formula & system & method & remark & reaction barrier measured from the adsorbed reactant [eV] \\
\hline
reaction Al(N(CH3)2)(Cp)* → Al(Cp)* + N(CH3)2* on Al-terminated RuAl(100) & - & optB88-vdW//rev-vdW-DF2 & the same calculation in rev-vdW-DF2 missed its lab check & 1.01 \\
reaction RuCp2* → Ru(cyclo[CCHCHCHCH])(Cp)* + H* on Ru(0001) precovered with 7.5 NH per nm² & slab cell with a surface area of 1.59 nm² & rev-vdW-DF2 & this method missed its lab check on clean surfaces' barriers & 0.53 \\
the reaction CH2CHNH* → CH2CHN* + H* on Al/Ni-terminated NiAl(110) & - & rev-vdW-DF2 & this method missed its lab check & 1.13 \\
CHOH(a) → CH(a) + OH(a) on the molybdenum (321) surface & - & rev-vdW-DF2 & this method missed its lab check & 0.25 \\